Calculated properties

We ran DFT-PBEsol on W4Mn3 (R-3m, rhombohedral) and found that its density of states within about 0.2 eV of the Fermi level is 0.823 states/eV per atom, its spin polarisation near the Fermi level is 40.58 %, its shear modulus (Hill average) is 116.2 GPa, its Young's modulus (Hill average) is 305.6 GPa, its elastic constant C11 is 434.9 GPa and its elastic constant C12 is 206.6 GPa.
When BaIn2O4 (R-3m) (+1.8% shear strain between [1-100] and [11-20]) is calculated with r2SCAN+D3(BJ) (remark: doubtful), the hole mass (harmonic mean over directions) is 2.668 m_e.